Computed values

the monoclinic GeLa$_{2}$Pd (100) surface [P2$_{1}$/m] was studied in r2SCAN, where its workfunction equals 2.61 eV. Within r2SCAN+rVV10, the tetragonal In$_{7}$Pd$_{6}$Rh$_{2}$Zn (112) surface [P4/mmm] is found to have a workfunction of 4.62 eV. the tetragonal Hf$_{2}$HgIr (001) surface [P4/nmm] was studied in r2SCAN, where its workfunction equals 4.06 eV. Within r2SCAN, the monoclinic InPt (40$\bar{1}$) surface [C2/m] is found to have a workfunction of 4.33 eV. the rhombohedral Bi$_{3}$Te$_{4}$ (0001) surface [R$\bar{3}$m] was studied in r2SCAN+rVV10, where its workfunction equals 4.43 eV. the tetragonal TiW$_{4}$ (107) surface [I4/mmm] was studied in r2SCAN, where its workfunction equals 4.48 eV. the rhombohedral Hf$_{2}$TaW$_{3}$ (02$\bar{2}$1) surface [R$\bar{3}$m] was studied in r2SCAN, where its workfunction equals 3.93 eV. the hexagonal Bi$_{3}$La$_{5}$ (11$\bar{2}$2) surface [P6$_{3}$/mcm] was studied in r2SCAN+rVV10, where its workfunction equals 2.99 eV. Within r2SCAN, the orthorhombic Ga$_{9}$Pt$_{2}$Tm$_{3}$ (110) surface [Immm] is found to have a workfunction of 3.66 eV. the tetragonal GaSnTa (112) surface [P4/nmm] was studied in r2SCAN, where its workfunction equals 4.47 eV. the tetragonal CuPt$_{8}$ (100) surface [I4/mmm] was studied in r2SCAN, where its workfunction equals 5.31 eV. Within r2SCAN, the orthorhombic IrZr (131) surface [Cmcm] is found to have a workfunction of 4.08 eV.